Simulation summary

crystal  space group  system  method  remark  result
antifluorite Li<sub>2</sub>Se  #225  -  GW (G0W0@PBE)  -  computed band gap 4.51 eV
MoSeTe  -  atomically thin sheet, +1.5% in-plane biaxial strain  WC  doubtful  density of states within about 0.2 eV of the Fermi level 0.218 states/eV per atom
PtOTe  #156  -  rev-vdW-DF2  -  formation energy -0.34 eV per atom
ordered In<sub>0.25</sub>Al<sub>0.75</sub>As  #8  +2% uniaxial deformation along [001], cell otherwise fixed  SevenNet-l3i5+D3(BJ) (machine-learned potential)  -  energy relative to the unstrained cell 3.237 meV/atom; uniaxial stress, positive in tension 2.116 GPa
ordered ReS1.5Se0.5  P3m1, no. 156  -  PBE  -  density of states at the Fermi level 0.857 states/eV per atom
ordered Mg<sub>0.25</sub>Cd<sub>0.5</sub>Zn<sub>0.25</sub>Te  #8  -  PBE0  -  computed smallest direct gap 2.579 eV
AlBN2  R3m  -1% biaxial strain in the (0001) plane  GW (G0W0@PBE)  -  computed band gap 4.53 eV
Li<sub>2</sub>TaVO<sub>6</sub> (lithium tantalum vanadium oxide)  #146  -  PBE  -  lowest optical phonon at the zone centre (negative if imaginary) 150.2 cm⁻¹
ordered Sn<sub>0.25</sub>Si<sub>0.25</sub>Ge<sub>0.5</sub>  #156  ordering with P3m1 symmetry, 33% of pairs unlike  GFN1-xTB (tight binding)  -  volume 25.5 Å³ per atom
Ti<sub>2</sub>PbCaO<sub>5</sub>Te  #38  -  r²SCAN  -  computed band gap 0.26 eV
Ge<sub>5</sub>C<sub>3</sub>  #215  -  PET-MAD-S 1.6 (machine-learned potential)  -  volume 14.4 Å³ per atom
Cs2PdAuF6  Fm-3m  -  PBE  -  formation energy -1.76 eV per atom